[r²SCAN] In3Ir2Ag (space group P4/mmm): ΔH_f = -0.07 eV per atom
[TM] MgBiSbF8 (space group Cm) (remark: doubtful: it includes the strain energy of another functional's geometry): ΔH_f = -2.79 eV per atom
[SevenNet-0 (machine-learned potential)] Hf2V2W3 (space group R-3m): ΔH_f = -0.04 eV per atom
[MACE-MPA-0 (machine-learned potential)] CoAl7 (space group P2/m): ΔH_f = -0.08 eV per atom
[rVV10] BaSrPt2Ga2Sn4 (space group Amm2) (remark: doubtful: it includes the strain energy of another functional's geometry): ΔH_f = -0.64 eV per atom
[GGA-PBEsol] ordered GaP0.4As0.6 (space group I-4m2): ΔH_f = -0.34 eV per atom
[r²SCAN] Ag2CuSiTe4 (space group I-42m): ΔH_f = -0.09 eV per atom
[HSE06] SrAg2GeS4 (space group I222): ΔH_f = -0.86 eV per atom
[PET-OMAD-S+D3(BJ) (machine-learned potential)] Ag2GaBTe4 (space group I-4): ΔH_f = 0.07 eV per atom
[RPA@r2SCAN] Hf2CdC (space group R-3m): ΔH_f = -0.60 eV per atom
[GGA-PBEsol] NaLiCo2O4 (space group R-3m), periodic 2/2 multilayer: ΔH_f = -1.46 eV per atom
[PET-OMAD-S (machine-learned potential)] MgCdPt2In2 (space group P-4m2): ΔH_f = -0.45 eV per atom
[rev-vdW-DF2] Sn2W2S3Se5 (space group Pm) (remark: doubtful: it includes the strain energy of another functional's geometry): ΔH_f = -0.39 eV per atom
[HSE06] Mn4Zn3GaPb4 (space group Amm2) (remark: not the ground state): ΔH_f = 0.04 eV per atom
[RPA@r2SCAN] Li5Pd (space group P-62m): ΔH_f = -0.16 eV per atom
[PET-OMat-S (machine-learned potential)] La2AgAu3Si4 (space group C222): ΔH_f = -0.64 eV per atom
[PET-OMat-S (machine-learned potential)] KAlPH (space group P63mc): ΔH_f = -0.52 eV per atom
[PET-OMat-S (machine-learned potential)] ordered CaS0.25Se0.75 (space group Cmmm): ΔH_f = -2.05 eV per atom
[r2SCAN+SOC] LaPt2PdSi2 (space group P-3m1): ΔH_f = -1.01 eV per atom
[BLYP] ZrTiPd2Si4 (space group P4mm): ΔH_f = -0.37 eV per atom
[PET-OMAD-S (machine-learned potential)] AsAlNP (space group P222_1): ΔH_f = -0.11 eV per atom
[HSE06] VGa (space group Cmcm): ΔH_f = -0.21 eV per atom
[r2SCAN+SOC] SiC2P4 (space group Pn-3m): ΔH_f = 1.54 eV per atom
[SevenNet-0+D3(BJ) (machine-learned potential)] LaBiIn2O6 (space group Imm2): ΔH_f = -2.03 eV per atom
[GGA-PBEsol] CdMg4SSe4 (space group I-4m2): ΔH_f = -1.12 eV per atom
[r2SCAN+D3(BJ)] AgZnAlSe3 (space group Cm): ΔH_f = -0.73 eV per atom
[LDA] CaRhAl5 (space group P4/mmm): ΔH_f = -0.51 eV per atom
[LDA] BiTaO4 (space group I4_1/a) (remark: doubtful: it includes the strain energy of another functional's geometry): ΔH_f = -2.54 eV per atom
[r²SCAN] ScPd5Sb (space group P4/mmm): ΔH_f = -0.72 eV per atom
[WC] MgCdZn2Te4 (space group Amm2) (remark: doubtful: it includes the strain energy of another functional's geometry): ΔH_f = -0.50 eV per atom
[HSE06] Al4PAs2Sb (space group I-4): ΔH_f = -0.54 eV per atom
[GGA-PBEsol] V6PtCd (space group Pm-3): ΔH_f = -0.09 eV per atom